First-principles data

Calculations on monoclinic BiLaRb2S4 in P2/m with PBEsol yield a formation enthalpy of -1.37 eV/atom.
Calculations on tetragonal SnAlFe in I4mm with MS1 yield a formation enthalpy of -0.02 eV/atom.
With PBEsol, we obtain for tetragonal Ru4MoHf5 in P4/mmm a formation enthalpy of -0.61 eV/atom.
With RPA@PBEsol, we obtain for tetragonal dicobalt boride in I4/mcm (remark: doubtful: it includes the strain energy of another functional's geometry) a formation enthalpy of -0.16 eV/atom.
With r2SCAN, we obtain for rhombohedral AlGaIn2As4 in R3m a formation enthalpy of -0.44 eV/atom.
Calculations on monoclinic Sn3STe2 in Cm with HSE06 yield a formation enthalpy of -0.29 eV/atom.
With r²SCAN+D3(BJ), we obtain for trigonal TiZrSe2Te2 in P-3m1 a formation enthalpy of -1.20 eV/atom.
Calculations on cubic ReNa3H6 in Fm-3m with PBEsol yield a formation enthalpy of -0.02 eV/atom.
Calculations on Cd3ZnHg2O6 in C2/c with r2SCAN yield a formation enthalpy of -0.96 eV/atom.
Calculations on TaW3SSe7 in P3m1 with vdW-DF-cx (remark: doubtful: it includes the strain energy of another functional's geometry) yield a formation enthalpy of -0.63 eV/atom.
Calculations on Mn2CoSi3 in Cmmm with r2SCAN (remark: not the ground state) yield a formation enthalpy of -0.21 eV/atom.
Calculations on rhombohedral Mn2BeMgTe4 in R3m with PBEsol (remark: not the ground state) yield a formation enthalpy of -0.17 eV/atom.